Calculated properties

Calculations on Si2Te (#63) (shells: Te 5p) with PBEsol-1/2 on Te 5p yield an energy gap calculated using PBEsol-1/2 on the tellurium 5p shell of 0.05 eV.